First-principles data

WC predicts that the Fe2As (1 0 0) surface (P4/nmm) (8.9 Å film) has an average DOS within approximately ±0.2 eV of the Fermi level of 0.944 states/eV per atom, a spin polarization near EF of -22.66 % and a maximum local spin moment of 2.462 Bohr magnetons.
PBEsol gives ScAl2InO6 (R3) an average volume per atom of 10.3 Å^3/atom.
PBE gives the ordered Mg0.5Zn0.5O (10-10) surface (R-3m) (4.4 Å film) a surface energy of 1.71 J/m2.
WC gives ordered ScIn0.5Ga0.5O3 (P-3m1) a calculated Eg of 2.11 eV.
r2SCAN gives Cs4SnGeI11Cl (Cm) an average volume per atom of 44.4 Å^3/atom.
WC gives a (100)-oriented film of SnSb (about 15 Å thick, with Si for the outermost Sn) a calculated Eg of 0.00 eV.
r2SCAN gives Ga substituting for Al in α-Al2O3 (R-3c) (1 in 16) a calculated widest DOS gap near the Fermi level EF of 6.716 eV and a calculated energy separation between the highest filled and lowest empty states of 6.716 eV. When undoped Al2O3 (corundum, R-3c) is measured, the band gap is 9.1 eV (300 K, normal-incidence specular reflectance).
HSE06 predicts that ScInSiGeO7 (P1) has a calculated Eg of 4.89 eV.
SevenNet-0 (machine-learned potential) predicts that the Nb3S4 (0001) surface (P63/m) (5.0 Å film) has a surface energy of 0.84 J/m2.
PBE+D3(BJ) gives a neutral niobium-site vacancy (V_{Nb}) (next to 3 S and 3 Se) in ordered NbS1.5Se0.5 (P3m1) (24-atom cell, from the pure elements) a formation energy E_f of 4.76 eV.
PBE predicts that nitrogen-site carbon (C_{N}) in Cu4SnN4 (P-43m) (1 in 16) has a lattice parameter along the a axis of 4.810 Å, a mean dopant–neighbour distance over the 5 closest atoms of 2.051 Å and a relative change in volume per atom of 0.095 %.
PBEsol predicts that the L12 PtFe3 (1 1 1) surface (Pm-3m) (6.5 Å film) has a net spin moment of 2.29 μB/atom.